Calculations on MgHgO2 [P3m1] with SevenNet-l3i5 (machine-learned potential) yield a bulk modulus K of 94 GPa. With GGA-PBE, we obtain for tetragonal AgSrSi3 [I4mm] a bulk modulus K of 72 GPa. With GGA-PBEsol, we obtain for NaCl-type gallium arsenide (on the lattice of AlAs) a bulk modulus K of 101 GPa. In the lab, unstrained GaAs (F-43m) shows a bulk modulus of 76 GPa (polycrystal, 298 K). With GGA-PBEsol, we obtain for antifluorite Mg2Sn [Fm-3m] a bulk modulus K of 44 GPa. When it is measured, the bulk modulus is 41.66 GPa (298 K, adiabatic).